DFT results

Q: What does r²SCAN+SOC give for NbRh5 (space group Cmmm) (-1.2% biaxial strain in the (001) plane)?
A: The computed band gap is 0.00 eV.